First-principles data

r2SCAN+rVV10 run on tetragonal Ge2TeSe (space group P4/mmm) (remark: doubtful) finished: excess enthalpy over a mechanical mixture of Fm-3m GeTe and Fm-3m GeSe = 35.02 meV per atom